crystal & space group & case & functional & remark & magnetic moment [μB per atom] & lab value \\
\hline
Ru$_{2}$Co$_{5}$ & - & (0001) thin film, about 14 Å thick ({111} on the underlying cubic axes), with Cu for the outermost Ru & HISS & - & 1.40 & - \\
FeCu$_{2}$Al$_{4}$ (0001) surface & R$\bar{3}$m & 6.6 Å film & PBEsol+SOC & - & 0.09 & - \\
CoPtCu$_{2}$ (110) surface & P4mm & 3.8 Å film & HSE06 & - & 0.60 & - \\
MoTlO$_{4}$ & Cmmm & - & AM05 & doubtful: it relaxed to a cell whose proportions differ from the given one's by over 8% & 0.00 & - \\
Ti$_{2}$Pd$_{2}$Sn (0001) surface & R$\bar{3}$m & 4.7 Å film & GGA-PBEsol & - & 0.30 & - \\
MnNi$_{4}$ & C2/m & - & GGA-PBEsol & - & 0.34 & Ni0.8Mn0.2 (alloy): saturation moment per atom = 0.43 μB (96 K, at elevated temperature, not extrapolated to 0 K, magnetization) \\
TlNiO$_{3}$ (001) surface & Pnma & 5.2 Å film & HSE06 & - & 0.20 & - \\
MnCu$_{4}$S$_{5}$ (100) surface & I$\bar{4}$ & 12.1 Å film & HSE06 & - & 0.10 & - \\